{"formula": "a-InGaO (In:Ga = 3:1)", "case": "O atom (bonded to 2 In and 1 Ga; 3.54 Å from the defect) at an O vacancy (charge +2; the missing O was bonded to 4 In; nearest metals In at 2.0 Å, In at 2.2 Å, In at 2.3 Å, In at 3.0 Å and Ga at 3.2 Å)", "xc": "LAK on r²SCAN geometries", "remark": "such values missed their lab check; a learned potential made the glass", "¹⁷O quadrupole coupling C_Q (eQV_zz/h) [MHz]": 4.52}
{"formula": "amorphous In-Ga-Zn oxide (In:Ga:Zn = 2:1:2)", "case": "O atom (bonded to 3 In and 1 Ga; to 1 In, 1 Ga and 1 Zn without the defect; 2.55 Å from the defect) at interstitial H (charge -1; as H on metal; nearest metals Zn at 1.6 Å, Ga at 1.8 Å, In at 3.0 Å, Zn at 3.5 Å and In at 3.5 Å)", "xc": "r2SCAN", "remark": "such values missed their lab check; a learned potential made the glass; usually not the lowest form at this charge; includes a lasting rearrangement of the glass", "¹⁷O quadrupole coupling C_Q (eQV_zz/h) [MHz]": -2.95, "asymmetry parameter of the nuclear quadrupole interaction": 0.48}
{"formula": "amorphous InGaZnO4 of low density (5.24 g/cm³)", "case": "O atom (bonded to 2 Ga and 1 Zn; 3.15 Å from the defect) at an O vacancy (charge +2; the missing O was bonded to 1 In and 2 Ga; nearest metals Ga at 1.9 Å, Ga at 2.2 Å, In at 2.7 Å, Ga at 3.2 Å and Zn at 3.5 Å)", "xc": "r2SCAN", "remark": "such values missed their lab check; a learned potential made the glass", "¹⁷O quadrupole coupling C_Q (eQV_zz/h) [MHz]": 4.07, "asymmetry parameter of the nuclear quadrupole interaction": 0.82}
{"formula": "amorphous In-Ga-Zn oxide (In:Ga:Zn = 2:1:1)", "case": "O atom (bonded to 1 In, 1 Ga and 1 Zn; 2.66 Å from the defect) at interstitial H (charge -1; as a hydroxyl; nearest metals Zn at 2.4 Å, Ga at 2.9 Å, In at 2.9 Å, In at 2.9 Å and In at 3.0 Å)", "xc": "LAK on r²SCAN geometries", "remark": "such values missed their lab check; a learned potential made the glass; it may ionize in a larger cell; metals trap two of the electrons, and in HSE06 such forms are almost never as stable as charge +1", "¹⁷O quadrupole coupling C_Q (eQV_zz/h) [MHz]": 5.17}
{"formula": "non-crystalline Ga2O3", "case": "O atom (bonded to 3 Ga; 2.66 Å from the defect) at interstitial H (charge -1; as H on metal; nearest metals Ga at 1.5 Å, Ga at 2.9 Å, Ga at 2.9 Å, Ga at 3.0 Å and Ga at 3.0 Å)", "xc": "HSE06 on r²SCAN geometries", "remark": "such values missed their lab check; a learned potential made the glass; usually not the lowest form at this charge; includes a lasting rearrangement of the glass", "¹⁷O quadrupole coupling C_Q (eQV_zz/h) [MHz]": -5.32}
{"formula": "amorphous In-Ga-Zn oxide (In:Ga:Zn = 1:1:4)", "case": "O atom (bonded to 4 Zn; 3.11 Å from the defect) at an O vacancy holding two H (charge 0; as two H on metals; the missing O was bonded to 1 Ga and 2 Zn; nearest metals Zn at 1.8 Å, Zn at 1.9 Å, Ga at 2.4 Å, Zn at 3.3 Å and Ga at 3.3 Å)", "xc": "LAK on r²SCAN geometries", "remark": "such values missed their lab check; a learned potential made the glass; the sign means little, as η is near 1", "¹⁷O quadrupole coupling C_Q (eQV_zz/h) [MHz]": -2.21}
{"formula": "a-InZnO (In:Zn = 1:1)", "case": "O atom (bonded to 3 In and 1 Zn at 1.91 to 2.20 Å), quenched, defect-free, sample ID 3", "xc": "HSE06 on r²SCAN geometries", "remark": "such values missed their lab check; a learned potential made the glass", "¹⁷O quadrupole coupling C_Q (eQV_zz/h) [MHz]": -1.50}
{"formula": "a-InGaO (In:Ga = 1:5)", "case": "O atom (bonded to 1 In and 2 Ga at 1.84 to 2.13 Å), quenched, defect-free, sample ID 2", "xc": "HSE06 on r²SCAN geometries", "remark": "such values missed their lab check; a learned potential made the glass", "¹⁷O quadrupole coupling C_Q (eQV_zz/h) [MHz]": 5.62}